DFT results

Ti₆PtGe₂ (P6̄2m) | PBEsol | bulk modulus: 148 GPa